Formula; System; Method; Remark; ΔG⦵ at 25 °C [kJ/mol]
aqueous conversion of [AlF2(OH)(H2O)3] (octahedral, singlet) to [AlF2(OH)(H2O)] (tetrahedral, singlet); water in the balanced reaction taken as liquid; ωB97M-V/SMD//B3LYP-D4 with no outer waters; not checked against measurements; -6.4
aqueous conversion of [Al(C2H6O7P2)(H2O)5]⁺ (octahedral, singlet, ligand bound by 1 phosphoryl O, protonated at alcohol O and phosphoryl O ×2) to [Al(C2H6O7P2)(H2O)4]⁺ (octahedral, singlet, ligand bound by 2 phosphoryl O, protonated at alcohol O and phosphoryl O ×2); "balanced by liquid water; ligand, in any protonation state: 1-hydroxyethane-1,1-diphosphonate"; PBE0-D3(BJ)/SMD//B3LYP-D4 with no outer waters; not checked against measurements; -14.2
aqueous conversion of [Hf(C3H4O3)(OH)2(H2O)3] (pentagonal bipyramidal, singlet, ligand bound by 1 alcohol O and 1 carboxyl O) to [Hf(C3H4O3)(OH)2(H2O)2] (octahedral, singlet, ligand bound by 1 alcohol O and 1 carboxyl O); "balanced by liquid water; ligand, in any protonation state: L-lactate"; PBE0-D3(BJ)/SMD//B3LYP-D4 with no outer waters; not checked against measurements; -20.3
the aqueous conversion of [Sn(HPO4)(H2O)3] (distorted seesaw, singlet, ligand bound by 1 phosphoryl O, protonated at phosphoryl O) to [Sn(HPO4)(H2O)2] (trigonal pyramidal, singlet, ligand bound by 1 phosphoryl O, protonated at phosphoryl O); "balanced by liquid water; ligand, in any protonation state: phosphate"; LC-ωPBE-D3(BJ)/SMD//B3LYP-D4 with no outer waters; not checked against measurements; 3.7
aqueous conversion of [Ta(O2)2(OH)3]²⁻ (distorted pentagonal bipyramidal, singlet, ligand bound by 4 O) to [TaO(O2)2(OH)]²⁻ (pentagonal pyramidal, singlet, ligand bound by 4 O); "balanced by liquid water; ligand, in any protonation state: peroxide"; PBE0-D3(BJ)/SMD//B3LYP-D4 with no outer waters; not checked against measurements; 1.3
aqueous conversion of [Bi(C3H4N2)(OH)(H2O)5]²⁺ (distorted pentagonal bipyramidal, singlet, ligand bound by 1 ring N, protonated at ring N) to [Bi(C3H4N2)(OH)(H2O)3]²⁺ (square pyramidal, singlet, ligand bound by 1 ring N, protonated at ring N); "balanced by liquid water; ligand, in any protonation state: imidazole"; LC-ωPBE-D3(BJ)/SMD//B3LYP-D4 with no outer waters; not checked against measurements; -19.8
the aqueous conversion of [Ca(OH)(H2O)6]⁺ (capped trigonal prismatic, singlet) to [Ca(OH)(H2O)4]⁺ (trigonal bipyramidal, singlet); balanced by liquid water; PBE0-D3(BJ)/SMD//B3LYP-D4 with no outer waters; not checked against measurements; 11.9
aqueous conversion of [Zn(C2H8N2)(H2O)4]²⁺ (octahedral, singlet, ligand bound by 2 amine N) to [Zn(C2H8N2)(H2O)3]²⁺ (trigonal bipyramidal, singlet, ligand bound by 2 amine N); "balanced by liquid water; ligand, in any protonation state: ethylenediamine"; r²SCAN-D4/SMD//B3LYP-D4 with no outer waters; not checked against measurements; 5.7
aqueous conversion of [Si(C6H6O7)(OH)3]⁻ (trigonal bipyramidal, singlet, ligand bound by 1 alcohol O and 1 carboxyl O, protonated at carboxyl O ×2) to [Si(C6H5O7)(OH)2]⁻ (tetrahedral, singlet, ligand bound by 1 alcohol O and 1 carboxyl O, protonated at carboxyl O); "balanced by liquid water; ligand, in any protonation state: citrate"; ωB97M-V/SMD//B3LYP-D4 with no outer waters; not checked against measurements; 4.1
aqueous conversion of [Ca(H2O)9]²⁺ (tricapped trigonal prismatic, singlet) to [Ca(H2O)8]²⁺ (square antiprismatic, singlet); water in the balanced reaction taken as liquid; LC-ωPBE-D3(BJ)/SMD//B3LYP-D4 with no outer waters; not checked against measurements; -23.5
aqueous conversion of [Co(C3H4N2)(OH)(H2O)4]⁺ (octahedral, quartet, ligand bound by 1 ring N, protonated at ring N) to [Co(C3H3N2)(H2O)5]⁺ (octahedral, quartet, ligand bound by 1 ring N); "balanced by liquid water; ligand, in any protonation state: pyrazole"; LC-ωPBE-D3(BJ)/SMD//B3LYP-D4 with no outer waters; not checked against measurements; 10.7
the aqueous conversion of [YF3(H2O)4] (capped octahedral, singlet) to [YF3(H2O)5] (dodecahedral, singlet); balanced by liquid water; r²SCAN-D4/SMD//B3LYP-D4 with no outer waters; not checked against measurements; 6.8
the aqueous conversion of [Cd(H2PO4)(H2O)5]⁺ (octahedral, singlet, ligand bound by 1 phosphoryl O, protonated at phosphoryl O ×2) to [Cd(H2PO4)(H2O)6]⁺ (pentagonal bipyramidal, singlet, ligand bound by 1 phosphoryl O, protonated at phosphoryl O ×2); "balanced by liquid water; ligand, in any protonation state: phosphate"; PBE0-D3(BJ)/SMD//B3LYP-D4 with no outer waters; not checked against measurements; 19.7
aqueous conversion of [MnF(OH)(H2O)4] (octahedral, sextet) to [MnF(OH)(H2O)3] (trigonal bipyramidal, sextet); water in the balanced reaction taken as liquid; r²SCAN-D4/SMD//B3LYP-D4 with no outer waters; not checked against measurements; -5.4
the aqueous conversion of C4H4O4 (singlet, protonated at carboxyl O ×2) to C4H4O4 (singlet, closed by a hydrogen bond from an acidic OH to another of its oxygens, protonated at carboxyl O ×2); ligand, in any protonation state: maleate; ωB97M-V/SMD//B3LYP-D4 with no outer waters; not checked against measurements; 3.7
aqueous conversion of [Ge(C6H6O7)(OH)2(H2O)] (trigonal bipyramidal, singlet, ligand bound by 1 alcohol O and 1 carboxyl O, protonated at carboxyl O ×2) to [Ge(C6H6O7)(OH)2] (tetrahedral, singlet, ligand bound by 1 alcohol O and 1 carboxyl O, protonated at carboxyl O ×2); "balanced by liquid water; ligand, in any protonation state: citrate"; ωB97M-V/SMD//B3LYP-D4 with no outer waters; not checked against measurements; -1.7
aqueous conversion of [RuO(O2)(OH)2(H2O)] (trigonal bipyramidal, triplet, ligand bound by 1 O) to [RuO(HO2)(OH)3] (trigonal bipyramidal, singlet, ligand bound by 1 O, protonated at O); "balanced by liquid water; ligand, in any protonation state: peroxide"; ωB97M-V/SMD//B3LYP-D4 with no outer waters; "not checked against measurements; a ligand is largely a radical, so the oxidation state is only formal"; 17.4
aqueous conversion of [TiOF(H2O)4]⁺ (distorted octahedral, singlet) to [TiF(OH)2(H2O)3]⁺ (octahedral, singlet); water in the balanced reaction taken as liquid; r²SCAN-D4/SMD//B3LYP-D4 with no outer waters; not checked against measurements; -15.1
aqueous conversion of [CoF2(H2O)4]⁺ (octahedral, singlet) to [CoF2(H2O)4]⁺ (octahedral, quintet); -; PBE0-D3(BJ)/SMD//B3LYP-D4 with no outer waters; not checked against measurements; -47.5
the aqueous conversion of [Ga(C3H6NO2)(H2O)4]²⁺ (octahedral, singlet, ligand bound by 1 amine N and 1 carboxyl O) to [Ga(C3H7NO2)(OH)(H2O)4]²⁺ (octahedral, singlet, ligand bound by 1 carboxyl O, protonated at amine N); "balanced by liquid water; ligand, in any protonation state: L-alaninate"; ωB97M-V/SMD//B3LYP-D4 with 12 explicit outer waters and a learned potential's vibrations; "not checked against measurements; unsure by about 10 kJ/mol"; 23.0
conversion of singlet octahedral [ZnCl(H2O)5]⁺ to singlet trigonal bipyramidal [ZnCl(H2O)4]⁺ in aqueous solution; water in the balanced reaction taken as liquid; r²SCAN-D4/SMD//B3LYP-D4 with no outer waters; not checked against measurements; 3.3
aqueous conversion of [Hf(O2)(OH)4(H2O)]²⁻ (distorted pentagonal bipyramidal, singlet, ligand bound by 2 O) to [Hf(HO2)(OH)5]²⁻ (octahedral, singlet, ligand bound by 1 O, protonated at O); "balanced by liquid water; ligand, in any protonation state: peroxide"; LC-ωPBE-D3(BJ)/SMD//B3LYP-D4 with no outer waters; not checked against measurements; -2.6
aqueous conversion of [CoCl(H2O)5]⁺ (octahedral, quartet) to [CoCl(H2O)4]⁺ (trigonal bipyramidal, quartet); water in the balanced reaction taken as liquid; PBE0-D3(BJ)/SMD//B3LYP-D4 with no outer waters; not checked against measurements; 8.6
aqueous conversion of [Y(NH3)(H2O)7]³⁺ (square antiprismatic, singlet) to [Y(NH3)(H2O)6]³⁺ (capped trigonal prismatic, singlet); water in the balanced reaction taken as liquid; PBE0-D3(BJ)/SMD//B3LYP-D4 with no outer waters; not checked against measurements; 6.4
aqueous conversion of [Ru(C5H8NO2)(H2O)4]²⁺ (octahedral, doublet, ligand bound by 1 amine N and 1 carboxyl O) to [Ru(C5H9NO2)(OH)(H2O)4]²⁺ (octahedral, doublet, ligand bound by 1 carboxyl O, protonated at amine N); "balanced by liquid water; ligand, in any protonation state: L-prolinate"; PBE0-D3(BJ)/SMD//B3LYP-D4 with no outer waters; not checked against measurements; 16.4
aqueous conversion of [FeF3(OH)(H2O)2]⁻ (distorted octahedral, sextet) to [FeF3(OH)(H2O)]⁻ (trigonal bipyramidal, sextet); water in the balanced reaction taken as liquid; ωB97M-V/SMD//B3LYP-D4 with no outer waters; not checked against measurements; -7.4
aqueous conversion of [Zr(HPO4)(OH)3(H2O)2]⁻ (distorted octahedral, singlet, ligand bound by 1 phosphoryl O, protonated at phosphoryl O) to [Zr(H2PO4)(OH)4(H2O)]⁻ (octahedral, singlet, ligand bound by 1 phosphoryl O, protonated at phosphoryl O ×2); "balanced by liquid water; ligand, in any protonation state: phosphate"; LC-ωPBE-D3(BJ)/SMD//B3LYP-D4 with no outer waters; not checked against measurements; 9.6
aqueous conversion of [In(C5HF6O2)(H2O)4]²⁺ (octahedral, singlet, ligand bound by 2 carbonyl O) to [In(C5HF6O2)(H2O)6]²⁺ (square antiprismatic, singlet, ligand bound by 2 carbonyl O); "balanced by liquid water; ligand, in any protonation state: hexafluoroacetylacetonate"; r²SCAN-D4/SMD//B3LYP-D4 with no outer waters; not checked against measurements; 15.6
aqueous conversion of [Nb(O2)2(OH)(H2O)3] (distorted dodecahedral, singlet, ligand bound by 4 O) to [Nb(HO2)(O2)(OH)2(H2O)2] (pentagonal bipyramidal, singlet, ligand bound by 3 O, protonated at O); "balanced by liquid water; ligand, in any protonation state: peroxide"; PBE0-D3(BJ)/SMD//B3LYP-D4 with no outer waters; not checked against measurements; 13.5
aqueous conversion of [Sb(C2H4NO2)(OH)2(H2O)] (roughly square pyramidal, singlet, ligand bound by 1 amine N and 1 carboxyl O) to [Sb(C2H4NO2)(OH)2] (seesaw, singlet, ligand bound by 1 amine N and 1 carboxyl O); "balanced by liquid water; ligand, in any protonation state: glycinate"; ωB97M-V/SMD//B3LYP-D4 with no outer waters; not checked against measurements; -9.8
aqueous conversion of [MnCl3(H2O)2]⁻ (trigonal bipyramidal, sextet) to [MnCl3(H2O)3]⁻ (octahedral, sextet); water in the balanced reaction taken as liquid; ωB97M-V/SMD//B3LYP-D4 with no outer waters; not checked against measurements; 13.1
the aqueous conversion of [Cu(C2F3O2)(H2O)5]⁺ (octahedral, doublet, ligand bound by 1 carboxyl O) to [Cu(C2F3O2)(H2O)3]⁺ (square planar, doublet, ligand bound by 1 carboxyl O); "balanced by liquid water; ligand, in any protonation state: trifluoroacetate"; LC-ωPBE-D3(BJ)/SMD//B3LYP-D4 with no outer waters; not checked against measurements; 10.6